- fluorine atom occupying an interstitial hole at the (110) twin grain boundary in MnP-type NiSi, most stable interstitial site that displaces no host atom, one solute atom per 0.68 nm²: r2SCAN (remark: not checked against measurements) segregation energy relative to an interstitial site in bulk NiSi (negative = favourable) -0.74 eV